Computed values

orthorhombic TiSnSb(100) surface (space group Fddd), 8.2 Å film by GGA-PBEsol => surface formation energy 1.25 J/m²
monoclinic FeCo4Ni8(100) surface (space group C2/m), 11.7 Å film by BEEF-vdW (remark: doubtful: it includes the strain energy of another functional's geometry) => surface formation energy 2.46 J/m²
orthorhombic K2PdS2 (space group Immm) by HISS => calculated smallest valence-to-conduction band gap at the same k-point 3.417 eV
monoclinic Zr3NbSi4C8 (space group Pm), point defect P_C (site 1 of 8), 1 in 16 by GGA-PBEsol => density of electronic states g(E) within roughly 0.4 eV on either side of the Fermi level 0.280 states/eV per atom
YScAgIn (space group F-43m), neutral Y-on-In antisite, 32-atom cell by GGA-PBEsol => density of electronic states g(E) within roughly 0.4 eV on either side of the Fermi level 1.043 states/eV per atom
monoclinic CaBiO3(010) surface (space group P2_1/c), 9.0 Å film by HSE06 hybrid DFT => calculated band gap 2.03 eV
orthorhombic Mn2FePdNi8 (space group Amm2), neutral point defect V_Ni (site 4 of 5), 24-atom cell, from the pure elements by WC (remark: doubtful: it includes the strain energy of another functional's geometry) => formation energy 2.26 eV
rhombohedral NbSeTe (space group R3m), 2D slab, 3 layers by HSE06+D3(BJ) => density of electronic states g(E) within roughly 0.2 eV on either side of the Fermi level 0.801 states/eV per atom